Computed values

RPBE on r2SCAN geometries gives a Cr atom occupying a Ti lattice site in hexagonal Ti5Si3 (#193) (lowest-energy inequivalent site, rich limits bounded by the elemental phases or spontaneous vacancy formation, competing compounds not considered) (remark: not checked against measurements) a Cr impurity formation energy in the Ti-rich limit, referenced to bulk Cr of 0.48 eV and a Cr impurity formation energy in the Si-rich limit, referenced to bulk Cr of -0.72 eV.
r2SCAN predicts that a Cd atom occupying a Ti lattice site in hexagonal Ti3SiC2 (#194) (most favorable crystallographically distinct site) (remark: not checked against measurements) has a dissolution energy of Cd with elemental bulk Cd and Ti as reference states of 4.57 eV.
r2SCAN predicts that Ir on Au's site in AuAl2 (Fm-3m) (rich limits set by the pure elements or spontaneous vacancies, ignoring other compounds) (remark: not checked against measurements) has an Ir impurity formation energy in the Au-rich limit, referenced to bulk Ir of -1.11 eV and an Ir impurity formation energy in the Al-rich limit, referenced to bulk Ir of -2.56 eV.
PBEsol on r2SCAN geometries gives a Ni atom occupying a Rh lattice site in cubic RhAl (#221) (rich limits from the elemental reference phases or the onset of spontaneous vacancy formation, neglecting secondary compound phases) (remark: not checked against measurements) a Ni impurity formation energy in the Rh-rich limit, referenced to bulk Ni of 1.17 eV and a Ni impurity formation energy in the Al-rich limit, referenced to bulk Ni of -0.77 eV.
PBEsol on rescaled r2SCAN geometries predicts that an interstitial S atom in orthorhombic MoN (#62) (S at its most stable position, relative to S2 gas) (remark: not checked against measurements; the defect's cell may have distorted, which slightly raises its energy; the small cell strains the interstitial, raising its energy) has a solution energy without ZPE correction of 3.39 eV and a zero-point-corrected dissolution energy (zero-point term from r²SCAN) of 3.44 eV.
PBEsol on r2SCAN geometries predicts that a vanadium atom occupying an Al lattice site in tetragonal TiAl3 (#139) (most favorable crystallographically distinct site) (remark: not checked against measurements) has a dissolution energy of V with elemental bulk V and Al as reference states of 0.89 eV.
r2SCAN gives a Zn atom occupying a P lattice site in hexagonal MoP (#187) (rich limits from the elemental reference phases or the onset of spontaneous vacancy formation, neglecting secondary compound phases) (remark: not checked against measurements) a Zn impurity formation energy in the Mo-rich limit, referenced to bulk Zn of 0.83 eV and a Zn impurity formation energy in the P-rich limit, referenced to bulk Zn of 2.24 eV.
RPBE on r2SCAN geometries gives an extra Sn atom in amorphous Ni60Nb40 (relaxed from the largest voids, mean over sites) (remark: not checked against measurements; a learned potential made the glass) an insertion energy relative to bulk Sn of 0.51 eV.
r2SCAN predicts that a Ge atom occupying a Zr lattice site in cubic ZrC (#225) (rich limits from the elemental reference phases or the onset of spontaneous vacancy formation, neglecting secondary compound phases) (remark: not checked against measurements) has a Ge impurity formation energy in the Zr-rich limit, referenced to bulk Ge of 5.87 eV and a Ge impurity formation energy in the C-rich limit, referenced to bulk Ge of 4.73 eV.
r2SCAN gives an extra Ru atom in amorphous GeO2 (charge +2, Fermi level at mid-gap, mean over cells' lowest sites) (remark: not checked against measurements; a learned potential made the glass) an insertion energy relative to bulk Ru of 2.58 eV and a dissolution energy with respect to a free Ru atom of -3.69 eV.
optB86b-vdW on r2SCAN geometries gives a Zr atom occupying a vanadium lattice site in hexagonal V2AlC (#194) (remark: not checked against measurements) a dissolution energy of Zr with elemental bulk Zr and V as reference states of 0.50 eV.
RPBE on r2SCAN geometries predicts that a Ni atom occupying a C lattice site in hexagonal MoC (#187) (rich limits from the elemental reference phases or the onset of spontaneous vacancy formation, neglecting secondary compound phases) (remark: not checked against measurements) has a Ni impurity formation energy in the Mo-rich limit, referenced to bulk Ni of 4.24 eV and a Ni impurity formation energy in the C-rich limit, referenced to bulk Ni of 4.60 eV.
RPBE on r2SCAN geometries predicts that a Ge atom occupying a Ni lattice site in trigonal Ni2Al3 (#164) (rich limits from the elemental reference phases or the onset of spontaneous vacancy formation, neglecting secondary compound phases) (remark: not checked against measurements) has a Ge impurity formation energy in the Ni-rich limit, referenced to bulk Ge of 2.00 eV and a Ge impurity formation energy in the Al-rich limit, referenced to bulk Ge of 0.52 eV.
r2SCAN predicts that an Y atom occupying a Sc lattice site in cubic Al3Sc (#221) (remark: not checked against measurements) has a dissolution energy of Y with elemental bulk Y and Sc as reference states of 0.32 eV.
DD-PBE0 on r2SCAN geometries predicts that an added Au atom in a-SiO2 (charge state q = -1, electron chemical potential at midgap, average over the cells' most stable sites) (remark: not checked against measurements; a learned potential made the glass) has a dissolution energy with respect to a free Au atom of 2.22 eV.
PBEsol on rescaled r2SCAN geometries gives one B atom captured by the Pt monovacancy in cubic PtAl2 (#225) (B coordinated by 8 Al, vacancy formation energy included, referenced to α-rhombohedral B and elemental Pt) (remark: not checked against measurements) a solution energy without ZPE correction of 2.58 eV.